DFT results

formula  space group  case  functional  remark  result
the gas-phase reaction VI4 + H2O → VI3(OH) + HI  -  -  ωB97M-V//PBE0-D3(BJ)  not checked against measurements; the barrier from the reactants' complex may be much higher  activation enthalpy at 298 K (one step, from separated reactants) 44.5 kJ/mol; Gibbs energy of activation at 298 K and 1 bar (one step, from separated reactants) 82 kJ/mol; Gibbs energy of activation at 500 K and 1 bar (one step, from separated reactants) 109 kJ/mol; Gibbs energy of activation at 700 K and 1 bar (one step, from separated reactants) 136 kJ/mol
dissociative electron ionisation of an isolated TaOF3 molecule giving neutral TaF3, O⁺ and 2 outgoing electrons  -  -  B2GP-PLYP-D3(BJ)//ωB97X-D3(BJ)  not checked against measurements  thermochemical threshold energy at 0 K 21.73 eV
the reaction SiHN(CH3)2* → SiN(CH3)2* + H* on W(110)  -  -  harmonic transition-state theory on rev-vdW-DF2  this method missed its lab check on barriers  log10 of the backward rate constant in s⁻¹ (300 °C, per site at unit coverages) 7.6
pair of neutral Sb and Os atoms in vacuum  -  lowest electronic state found, the interaction energy over the bare nuclei's repulsion  scalar-relativistic r2SCAN  not checked against measurements  screening function (0.9 Å apart) 0.00773; screening function (1 Å apart) 0.00545
cubic aluminum antimonide  -  Be at the Al position (Be_{Al})  HSE06  not checked against measurements  highest stable charge 0.00 e; lowest stable charge -1 e
a shorted capacitor of tetragonal (P4mm) KNbO3 (001) between V(001) electrodes  -  17 cation planes thick, ending in NbO2, bcc V strained to fit the film, abrupt single-domain model  LDA on r2SCAN+rVV10 geometries  not checked against measurements; the electrode is strained by up to 5.8%; sensitive to spin; carriers spilled into the film in r2SCAN+rVV10, so barriers and fields reflect a pinned band edge, not the interface  out-of-plane electric field in the film (negative if it opposes the polarization) -2.1 MV/cm
bare Si(100), with buckled dimers (p(2×2)) versus methylated amorphous SiO2 (a model of SiOCH), with 2.8 Si-CH3 and 1.4 OH per nm²  -  initial uptake of methylsilane with no inhibitor, precursor at 10 Pa  transition-state theory on r2SCAN+rVV10 (no better than guessing on published processes)  this method missed its lab check on sticking probabilities; first steps on ideal surfaces, not a film's selectivity; one patch of a glass that a learned potential made; the slab may have a lower form; this approach missed its lab check on selectivity; uptake on bare Si may be too low  log10 of the uptake rate on bare Si over that on SiOCH (400 °C) 11.1; log10 of the uptake rate on bare Si over that on SiOCH (500 °C) 9.6
cubic tantalum carbide  Fm-3m  Mn at the Ta position (Mn_{Ta})  optB86b-vdW on r2SCAN geometries  not checked against measurements  solution energy (against bulk Mn and bulk Ta) 2.35 eV
FSG (SiOF) with 7 at.% F (modeled as Si36F8O68)  -  reaction Si-F + H2O → Si-OH + HF of one molecule with one Si-F bond, at one 1.58 Å bond picked as typical, with the attacked Si bonded to F at 1.58, O at 1.60, O at 1.61 and O at 1.61 Å, and the leaving F to 1 Si  r2SCAN+rVV10  this method missed its lab check on reaction energies; the glass is a bond-switching model  free energy of reaction (each gas at 1 bar, with the by-product removed to the gas, 25 °C) 0.31 eV; free energy of reaction (each gas at 1 bar, with the by-product removed to the gas, 400 °C) 0.35 eV; free energy of reaction (each gas at 1 bar, with the by-product removed to the gas, 900 °C) 0.37 eV
uncoated TiN(100) substrate  -  ordered monolayer of the alkyne C6H10 (R-C≡CH → RCC* + ½ H2, R = butyl), 3.74 molecules per nm², 1 per cell  BEEF-vdW on rev-vdW-DF2 geometries  this kind of calculation missed its lab check; such changes were mostly too negative  change in work function on coating 0.60 eV
clean Si0.5Ge0.5(001)-2×1  -  band of the antisymmetric deformation of SiH3 bonded to Si (2 modes per cell) at the reacting site after the step SiH4(g) → SiH3* + H* (at the two atoms of one dimer (bare Si and bare Si)), 2.5 nm² cell  PBEsol  not checked against measurements; the product may have lower forms  infrared intensity (per cell, field normal to the surface) 2.4 km/mol
cubic indium(III) oxide  -  Sb at the In position (Sb_{In}), S6-symmetric In site, charge +2, no free-carrier scattering, 1e20 defects/cm³  r2SCAN + T-matrix and Boltzmann transport  this method missed its lab check on dopants that give free carriers  mean phonon-defect scattering rate from the mass change alone (0.5 THz) 5.8e-05 ns⁻¹; mean phonon-defect scattering rate from the mass change alone (1 THz) 0.00095 ns⁻¹; mean phonon-defect scattering rate from the mass change alone (1.5 THz) 0.0054 ns⁻¹; mean phonon-defect scattering rate from the mass change alone (2 THz) 0.022 ns⁻¹; mean phonon-defect scattering rate from the mass change alone (3 THz) 0.40 ns⁻¹; mean phonon-defect scattering rate from the mass change alone (4 THz) 0.35 ns⁻¹
gas-phase reaction GeH2Cl2 → GeH2Cl + Cl  -  -  a collision-limit estimate on ωB97M-V//PBE0-D3(BJ)  not checked against measurements  log10 of an upper bound on the high-pressure rate constant in s⁻¹ (200 °C) -26.6; log10 of an upper bound on the high-pressure rate constant in s⁻¹ (300 °C) -19.0; log10 of an upper bound on the high-pressure rate constant in s⁻¹ (400 °C) -13.6
SiH2Cl2 on the Co/Si-terminated (110) surface of CoSi2  -  -  detailed balance with unit sticking on optB88-vdW//rev-vdW-DF2  the same calculation in rev-vdW-DF2 missed its lab check on binding energies; some starts fell apart, so it may be short-lived  log10 of the desorption rate constant in s⁻¹ (200 °C) 11.2; log10 of the desorption rate constant in s⁻¹ (300 °C) 11.9; log10 of the desorption rate constant in s⁻¹ (400 °C) 12.4
gas-phase reaction Hf(MeCp)2(CH3)2 + cyclo[NHSiH2NHSiH2] → Hf(cyclo[NSiH2NHSiH2])(MeCp)(CH3)2 + MeCpH  -  second reactant: a molecular model of a silazane ring of two Si; surface modeled: silicon nitride; MeCpH: 1-methylcyclopentadiene  transition-state theory with Eckart tunneling on r2SCAN-D4//ωB97X-D3(BJ)  not checked against measurements; a structure keeps a stray imaginary mode  log10 of the rate constant in cm³ molecule⁻¹ s⁻¹ (100 °C, high-pressure limit) -30.3; log10 of the rate constant in cm³ molecule⁻¹ s⁻¹ (200 °C, high-pressure limit) -27.3; log10 of the rate constant in cm³ molecule⁻¹ s⁻¹ (300 °C, high-pressure limit) -25.2; log10 of the rate constant in cm³ molecule⁻¹ s⁻¹ (400 °C, high-pressure limit) -23.8
the reaction AlH(CH3)F* → AlHF* + CH3* on Al-terminated RuAl(100)  -  -  rev-vdW-DF2  -  Al-C distance in the transition state (breaking bond) 3.67 Å; magnitude of the transition state's imaginary frequency (rigid slab) 212 cm-1; net Bader charge on the adsorbate in the transition state -1.66 e; zero-point correction to the forward barrier -0.07 eV
the gas-phase dissociation NbO2Br → NbOBr + O  -  -  CCSD(T)//ωB97X-D3(BJ)  not checked against measurements; some of this molecule's thresholds have a large triples correction  bond dissociation energy at 0 K 6.87 eV
CoSi  P213  free-standing 1.75 nm thick (100) film, 32 atomic layers, both faces Co/Si-terminated and cut 1.32 Å above the next Co/Si layer, 300 K, current along the more conductive in-plane <100> axis  r2SCAN  not checked against measurements; magnetic here, unlike the bulk, perhaps spuriously; functionals differ widely on its moments  ballistic conductance per width (Fermi level shifted by -0.2 eV) 3.79 G₀/nm; ballistic conductance per width (Fermi level shifted by -0.1 eV) 3.07 G₀/nm; ballistic conductance per width (Fermi level shifted by +0.1 eV) 4.13 G₀/nm; ballistic conductance per width (Fermi level shifted by +0.2 eV) 3.94 G₀/nm
monoclinic HfO2  P21/c  N on O's site next to N on O's site, charge +2, spin 1, on the O site with 3 Hf at a mean 2.08 Å and the O site with 3 Hf at a mean 2.08 Å, about C1 symmetry, nucleus: Hf with 6 O at 2.03 to 2.27 Å and 1 N at 2.33 Å, 3.11 Å from the atom with the most spin, mean of 2 alike  r2SCAN on HSE06 geometries  the isotropic part lacks core polarization  isotropic ¹⁷⁷Hf hyperfine coupling a 32.8 MHz; axial ¹⁷⁷Hf hyperfine coupling b (A∥ = a + 2b) 2.98 MHz
HNiPr2 adsorbed on silanol-terminated α-cristobalite SiO2(101), 4.9 single (non-geminal) silanols per nm²  -  coverage 0.61 per nm², intact  rev-vdW-DF2//r2SCAN+rVV10  the same calculation in r2SCAN+rVV10 missed its lab check  adsorption energy (negative if bound) -0.95 eV
pair of neutral B and Mn atoms in vacuum  -  lowest electronic state found, head-on collision, by centre-of-mass energy  scalar-relativistic CCSD(T)  not checked against measurements  distance of closest approach (at 3 eV) 1.304 Å; distance of closest approach (at 10 eV) 1.103 Å; distance of closest approach (at 100 eV) 0.686 Å; distance of closest approach (at 300 eV) 0.4981 Å; distance of closest approach (at 1000 eV) 0.3114 Å; distance of closest approach (at 3000 eV) 0.1899 Å
cubic boron nitride  F-43m  Co hopping between interstitial positions, path: the lowest for long-range travel, charge 0  PBEsol  a rival form or path lies close; not checked against measurements  migration volume (positive if pressure raises the barrier) -0.9 Å³; slope of the migration barrier with tensile biaxial strain in the (001) plane (minimum over orientations) 12 meV/%; slope of the migration barrier with tensile biaxial strain in the (001) plane (maximum over orientations) 71 meV/%; slope of the migration barrier with tensile strain under uniaxial stress along [110] (minimum over orientations) -99 meV/%; slope of the migration barrier with tensile strain under uniaxial stress along [110] (maximum over orientations) 171 meV/%
monoclinic (P21/c) Hf0.5Zr0.5O2 with Ho on 6.25% of the cation sites and compensating vacancies on 1.56% of the O sites  -  stress-free, one quasi-random Hf15Zr15Ho2O63 cell  HSE06  -  mean static permittivity (at fixed strain) 17.8; lowest principal static permittivity (at fixed strain) 15.4; middle principal static permittivity (at fixed strain) 18.3; highest principal static permittivity (at fixed strain) 19.8
in-plane Se divacancy in free-standing puckered monolayer SnSe  -  -  dielectric-dependent range-separated hybrid r2SCAN  -  most stable charge with Fermi level in mid gap 0.00 e; highest stable charge 2 e; lowest stable charge -2 e
gas-phase formation of MoO(SiH3)Cl2 and HCl from MoOCl3 and SiH4 by silylation  -  -  transition-state theory with Eckart tunneling on r2SCAN-D4//ωB97X-D3(BJ)  not checked against measurements  log10 of the rate constant in cm³ molecule⁻¹ s⁻¹ (100 °C, high-pressure limit) -27.6; log10 of the rate constant in cm³ molecule⁻¹ s⁻¹ (200 °C, high-pressure limit) -24.5; log10 of the rate constant in cm³ molecule⁻¹ s⁻¹ (300 °C, high-pressure limit) -22.5; log10 of the rate constant in cm³ molecule⁻¹ s⁻¹ (400 °C, high-pressure limit) -21.0
corundum (aluminum oxide)  -  Al vacancy defect (Vac_{Al}), charge -1, spin 1, about C1 symmetry, nucleus: Al with 6 O at 1.83 to 1.99 Å, 1.93 Å from the atom with the most spin  HSE06  -  quadrupole coupling eQVzz/h of ²⁷Al 3.06 MHz; field-gradient asymmetry η 0.58; net spin on the atom (in its Voronoi cell) -0.006 electrons; net s spin on the atom (in its PAW sphere) -0.003 electrons; net p spin on the atom (in its PAW sphere) -0.004 electrons; net d spin on the atom (in its PAW sphere) -0.001 electrons
H interstitial near the SiO2/GaN(1-100) interface  -  5.7 Å into the GaN from interface 1, bonded to 1 Ga + 1 N at charge +1, bonded to 3 Ga at charge -1  r2SCAN  one site in one model; shallow levels aren't counted  stable charge with the Fermi level at the VBM of GaN 1 e; stable charge with the Fermi level at the CBM of GaN -1 e
cubic OsAl  Pm-3m  Os vacancy defect (Vac_{Os})  PBEsol  the same calculation in r2SCAN missed its lab check on diffusion in compounds  migration barrier 2.98 eV; activation energy of diffusion, formation plus migration (stoichiometric crystal at 300 °C) 4.50 eV
hexagonal YNiP  P63/mmc  r2SCAN structure  PBEsol + Boltzmann transport with a constant mean free path  the same calculation in r2SCAN missed its lab check  ordinary weak-field Hall coefficient at 295 K (negative if electron-like) (field along a) -2.95 ×10⁻¹⁰ m³/C; ordinary weak-field Hall coefficient at 295 K (negative if electron-like) (field along c) 6.39 ×10⁻¹⁰ m³/C; ordinary weak-field Hall coefficient at 295 K (negative if electron-like) (averaged over directions) 0.167 ×10⁻¹⁰ m³/C
amorphous In-Ga-Zn oxide (In:Ga:Zn = 1:2:1)  -  O atom (neighbours Ga at 1.83 Å (which has 4 O), Zn at 1.95 Å (4 O), In at 2.21 Å (6 O), Zn at 2.26 Å (4 O); 2.95 Å from the defect) at an O vacancy (charge 0; the missing O was bonded to 1 In, 1 Ga and 1 Zn; nearest metals Ga at 1.6 Å, Zn at 1.8 Å, In at 2.0 Å, Zn at 3.4 Å and Ga at 3.5 Å)  r2SCAN with a full core hole  such values missed their lab check; a learned potential made the glass  shift of the onset of the O K-edge absorption (relative to the same atom without the defect) -0.12 eV; shift of the centroid of the O K-edge absorption (relative to the same atom without the defect) 0.00 eV
cubic nickel monoaluminide  Pm-3m  freestanding 1.07 nm (111) film, 13 atomic layers, both faces Al-terminated, 300 K, current along [10-1]  PBEsol on rescaled r2SCAN geometries  not checked against measurements  ballistic conductance per width (Fermi level shifted by -0.2 eV) 11.1 G₀/nm; ballistic conductance per width (Fermi level shifted by -0.1 eV) 10.3 G₀/nm; ballistic conductance per width (Fermi level shifted by +0.1 eV) 10.6 G₀/nm; ballistic conductance per width (Fermi level shifted by +0.2 eV) 11.6 G₀/nm
the aqueous cleavage of the Si-Cl bond of SiH2(SiH3)-Cl (a cluster model of silicon after a halogen's etch) by OH⁻  -  3 further explicit waters, etchant at 1 mol/L, direct path with no adduct  DLPNO-CCSD(T)/CBS//B3LYP-D4 plus ωB97M-V/SMD solvation  this method missed its lab check; rough, as its top isn't a saddle  Gibbs energy barrier at 25 °C (largest rise from the reactants or any minimum reached first) 31.4 kJ/mol; log10 of the Eyring rate per bond in s⁻¹ (25 °C, 1 mol/L of etchant) 7.3